DFT results

formula  symmetry  case  method  remark  result
fluorinated wz-ZnO(10-10), 11.9 F nm⁻²  -  reaction Zn* + 2 F* + 2 PEt3(g) → Zn vacancy + ZnF2(PEt3)2(g) at a top Zn atom (originally bonded to 4 F and 1 O), A = 1.34 nm² per surface cell  ωB97M-V//r2SCAN+rVV10  not checked against measurements; the surface is metastable, as it has a lower form  ΔE_overall per atom removed 0.53 eV
Σ29 (423)[11-2] symmetric tilt grain boundary in CsCl-type NiAl  -  -  PBEsol  not checked against measurements  GB energy 1.160 J/m^2
TiN  Fm-3m  ledge along [011] on the (100)-oriented surface, unreconstructed monolayer-high step on vicinal (7 -1 1) with 10.4 Å wide terraces, second most favorable edge termination in PBEsol at the midpoint of the chemical potential range, 3-fold Ti as its least coordinated atom, N-deficient by 0.5 atoms per step repeat compared with bulk plus terraces  PBEsol  such dipoles came out smaller than the few measured ones  electric dipole moment of one repeat length of step (positive for work function change ΔΦ < 0) -0.180 D
reaction (Cp)* → CHCHCHCHCH* on Si-terminated PtSi(011) (axes b < a < c)  -  -  harmonic transition-state theory on r2SCAN+rVV10//rev-vdW-DF2  the same calculation in rev-vdW-DF2 missed its lab check on barriers  log10(kf/s⁻¹) at 200 °C -5.5; log10(kf/s⁻¹) at 300 °C -2.1; log10(kf/s⁻¹) at 400 °C 0.4; log10(k_−1/s⁻¹), reverse step, T = 300 °C -1.2
diamond cubic Si  Fd-3m  Sn on Si's site next to interstitial H, net spin 1 μB at charge 0 and 0 μB at charge -1  DD-r2SCAN  one charge is never the lowest (negative U); such barriers missed their lab check, and real ones can be far lower  classical barrier for electron capture at charge state 0 (configuration-coordinate diagram) 0.61 eV; Marcus electron-capture barrier, q = 0 0.52 eV; nonradiative hole capture barrier in the Marcus approximation, charge state -1 before capture 0.57 eV
Y_Hf + V_O complex at the (010)-plane 180° domain wall in Pca2₁ orthorhombic Hf0.5Zr0.5O2  -  wall propagation by O passage through the cation plane, tetragonal mode flipped with zero polar-layer shift (local Pbca stacking), (001)-layered cations, total defect charge +1, sites (0, 0, 0) and (0.25, -0.25, 0.25) of the nonpolar prototype cell, 3-fold O site, areal pair density 1/(53 Å²)  PBEsol on r2SCAN+rVV10 geometries  not checked against measurements; uncorrected for its images' field, which can attract the wall  activation energy for the domain wall to step through the defect (easier direction) 0.876 eV; energy barrier for the DW to step through the point defect, hard direction of motion 0.984 eV; maximum cumulative energy rise as the domain wall passes the defect, easier direction 0.951 eV; Ea for domain-wall motion past the defect (overall, hard direction) 0.984 eV
model SiOCH: methylated a-SiO2, 2.8 Si-CH3 nm⁻², 1.4 OH nm⁻²  -  HfI4 adsorbed, slab cell with a surface area of 1.45 nm²  HSE06-D3(BJ)//r2SCAN+rVV10  not checked against measurements; one patch of a glass that a learned potential made; the slab may have a lower form  molecular E_ads, negative for exothermic adsorption -1.27 eV
GaN  P6_3mc  (0001) intrinsic stacking fault with ...ABABCACA... stacking, repeat distance 52 Å  HSE06 on r2SCAN geometries  may be wrong, to judge by measurements  calculated bandgap narrowing 0.076 eV; VBM shift relative to the perfect crystal 0.039 eV; E_CBM − E_CBM(perfect crystal) -0.037 eV
CHCHCHC on Cu(111)  -  -  r2SCAN+rVV10//rev-vdW-DF2  the same calculation in rev-vdW-DF2 missed its lab check  formation energy referenced to gas-phase CH4 and H2 6.72 eV
monoclinic (P21/c) ZrO2  -  stress-free  r2SCAN+rVV10  -  shortest cell edge in the pseudocubic setting 5.129 angstrom; second-longest pseudocubic lattice parameter 5.230 angstrom; longest edge of the pseudocubic cell 5.293 angstrom
Al(Me-amd)(C2H5)2 adsorbed on Al-terminated RuAl(100)  -  Me-amd: N,N'-dimethylacetamidinate  detailed balance with unit sticking on rev-vdW-DF2  this method missed its lab check on binding energies  desorption rate constant at 200 °C, log10(k/s⁻¹) 2.3; desorption rate constant at 300 °C, log10(k/s⁻¹) 5.8; desorption rate constant at 400 °C, log10(k/s⁻¹) 8.1
amorphous InGaZnO4  -  In atom (neighbours O at 2.09, 2.10, 2.14 and 2.45 Å; H at 1.79 Å; nearest metal Ga at 3.14 Å; 1.79 Å from the defect) at interstitial H (charge -1; as H on metal; nearest metals In at 1.8 Å, Zn at 2.0 Å, Ga at 2.9 Å, Ga at 3.0 Å and Ga at 3.2 Å)  r2SCAN  such values missed their lab check, which had only other elements; a learned potential made the glass; usually not the lowest form at this charge; includes a lasting rearrangement of the glass  ¹¹⁵In NQCC (C_Q) -284 MHz; η (EFG) 0.47
transition state for protolytic elimination of HF from TiF4 + (CH3)2NNH2 to form Ti(CH3N(CH3)NH)F3 in the gas phase  -  on the singlet potential energy surface  ωB97X-D3(BJ)  -  imaginary frequency magnitude 265 cm⁻¹; q_Hirshfeld (first reactant fragment) -0.29 e
amorphous In-Ga-Zn oxide (In:Ga:Zn = 2:1:2)  -  Ga atom (neighbours O at 1.86, 1.87 and 1.87 Å; nearest metal In at 3.04 Å; 1.59 Å from the defect) with the most spin in its sphere at an O vacancy (charge +1; the missing O was bonded to 2 Ga and 1 Zn; nearest metals Ga at 1.6 Å, Zn at 2.2 Å, Ga at 2.7 Å, Zn at 2.9 Å and Ga at 3.4 Å)  HSE06 on r2SCAN geometries  a learned potential made the glass; this form is never the stable one in HSE06  l = 0 component of the spin population in the atom's PAW augmentation sphere 0.125 electrons; p-projected spin density integrated over the atomic PAW sphere 0.120 electrons; d spin density integrated over the atom's PAW sphere 0.006 electrons
reaction WF2(OH)(g) + e⁻ → WF(OH)(g) + F⁻(g)  -  -  B2GP-PLYP-D3(BJ)//ωB97X-D3(BJ)  not checked against measurements; a ground state's spin is unsure  0 K thermochemical limit for the reaction 1.91 eV
isolated slab with 6 metal-atom layers built from bulk ferroelectric Pca21 Hf0.5Zr0.5O2 in the (010) orientation  -  polar c axis, alternating Hf and Zr planes, under +3% biaxial strain, clean surfaces  one-shot HSE06 on r2SCAN+rVV10 orbitals and geometries  not checked against measurements; the k-mesh can miss a band edge  electron affinity (EA) based on the bulk conduction band edge, averaged over the top and bottom surfaces 2.99 eV
Si adatom on the CrB-type ZrSi(010) surface with Si termination  -  most stable bulk-truncated termination  r2SCAN + transition-state theory with r2SCAN vibrations  this method missed its lab check on pure metals' adatoms  log10 of the surface-defect hopping diffusivity in cm²/s at 300 °C, parallel to [001] -10.8; log10 of the surface mass-transport diffusivity δD (cm³/s) at 100 °C along [001], stoichiometric crystal -30.8; log10 of the surface mass-transport diffusivity δD (cm³/s) at 300 °C along [001], stoichiometric crystal -23.4; log10 of the surface mass-transport diffusivity δD (cm³/s) at 400 °C along [001], stoichiometric crystal -21.4
reaction Ru(C2H5)Cp(CO)2* + O* → Ru(C2H4)Cp(CO)2* + OH* on Ru(0001)  -  -  rev-vdW-DF2  this method missed its lab check  transition-state energy relative to the separately adsorbed reactants 1.67 eV
amorphous mixed oxide of indium, gallium and zinc in the atomic proportions 10:1:1  -  O atom (bonded to 3 In; 3.42 Å from the defect) at interstitial H (charge +1; as a hydroxyl; nearest metals Ga at 2.4 Å, In at 2.6 Å, In at 2.9 Å, In at 3.1 Å and In at 3.3 Å)  HSE06 on r2SCAN geometries  such values missed their lab check; a learned potential made the glass; includes a lasting rearrangement of the glass  electric quadrupole coupling constant C_Q of the O-17 nucleus 2.59 MHz
monoclinic HfO2(010) between TiN(001) electrodes with 7.5 more O per nm²  -  O atom (bonded to 3 Hf at 1.99 to 2.23 Å; 2.2 Å from the defect's centre; 3.8 Å into the monoclinic HfO2(010) from the electrode's outer plane) at an O vacancy (1.6 Å into the monoclinic HfO2(010) from the electrode's outer plane) in a stack  r2SCAN ΔSCF  atoms' shifts narrowly missed their lab check; one small model of the interface; a lower structure may be missing; the shift's zero is unsure by a few tenths of an eV  O 1s core-level shift relative to the mean binding energy 3 to 5.5 Å from the metal in defect-free monoclinic HfO2(010) 0.34 eV
the aqueous cleavage of the Al-O bond of Al(OH)2(H2O)-OSi(OH)3 (a cluster model of a silicate of Al) by HF2⁻  -  3 further explicit waters, etchant at 1 mol/L, a path on which the metal first binds the new group  DLPNO-CCSD(T)/CBS//B3LYP-D4 plus ωB97M-V/SMD solvation  this method missed its lab check; the change with temperature is unreliable; the metal has fewer neighbors than in many solids, so may react far more easily than its film; the metal may hold too few waters; ωB97M-V's barriers on metals are below measured ones; forms with a further bridge, which can be much lower, were left out  log10 of the reaction rate per bond in 1/s from the Eyring equation at 80 °C with 1 M etchant 2.3
WC  P-6m2  free-standing [0001] NW (diameter 1.33 nm), wire stoichiometry W19C19, 38 atoms in the 1D unit cell, temperature 300 K, axial current flow  PBEsol + non-self-consistent spin-orbit coupling on rescaled r2SCAN geometries  not checked against measurements; partly reconstructed from the ideal cut; functionals differ widely on its moments; the k-mesh may miscount a channel  G_ball 9.91 G₀; specific ballistic conductance Gb/A 0.554 ×10¹⁵ S/m²; ballistic conductance per unit area normalised by its bulk value 2.32; conductivity relative to bulk at the same constant relaxation time 1.49
Zr  P6_3/mmc  N_{i} migration, along the fastest diffusion direction, nearly isotropic  r2SCAN + harmonic transition-state theory  this method missed its lab check on diffusivities  log10 of the diffusion coefficient in m²/s at 100 °C -39.1; log10 of the diffusion coefficient in m²/s at 400 °C -24.4; log10 of the diffusion coefficient in m²/s at 800 °C -17.5; effective activation energy of diffusivity, −kB d(ln D)/d(1/T), at 400 °C 2.45 eV; log10 D0 (D0 in m²/s, T = 400 °C) -6.0
OsAl  Pm-3m  antisite disorder, long-range order parameter 0.75, where 1 is ordered and 0 random  PBEsol  -  mass per unit volume 13.1 g/cm^3; volumetric strain with respect to the ideal crystal with an equal number of sites (error bar of at least 0.5 percentage points) 2.1 %